Task: estimate the r2SCAN+rVV10 result for the band of the antisymmetric Si-O stretch of O bonded to two Si (one mode per cell) at the reacting site after the step O-H* + SiMe3(OEt) → O-SiMe2(OEt)* + CH4 on amorphous SiO2 with 4.1 OH per nm² (1.5 nm² cell) (remark: not checked against measurements; one small patch, and a learned potential made the glass; the product may have lower forms).
Answer: out-of-plane IR intensity per cell 290 km/mol